Q: What does r²SCAN give for magnesium ruthenium hydride (Mg₂RuH₆) (space group Fm3̄m) (+2% uniaxial deformation along [111])?
A: The calculated E_g is 3.48 eV.

Q: What does HSE03 give for the Mo-Co-Rh compound Mo₂Co₅Rh (space group Amm2)?
A: The net magnetic moment μ is 0.81 μB/atom.

Task: estimate the PBEsol result for the Ba-Cd-Al compound BaCd₂Al (space group Cmcm).
Answer: density of states within about 0.2 eV of the Fermi energy 0.603 states/eV per atom

Task: estimate the HSE06 result for Ga3Al2As5 (space group I-4m2) (remark: doubtful: the k-mesh, or the interpolation on it, may be too coarse).
Answer: calculated E_g 1.84 eV
In experiments on Al0.40Ga0.60As (alloy, F-43m), the band gap is 1.92 eV (film, 296 K, band-edge photoluminescence peak energy, composition by AES).